With hybrid DFT (HSE06), we obtain for TiW2Si2C5 (space group R3m) (under uniaxial strain of +2% in the [0001] direction) an average volume per atom of 11.9 A^3/atom.
With MACE-MPA-0+D3(BJ) (machine-learned potential), we obtain for RbCaSbCl6 (space group P312) an average volume per atom of 33.7 A^3/atom.
Calculations on NbTaLi2Se6 (space group R3) with DFT (r2SCAN) yield an average volume per atom of 22.3 A^3/atom.
With r2SCAN+D4, we obtain for Na3KC4N4 (space group Pm) an average volume per atom of 28.8 A^3/atom.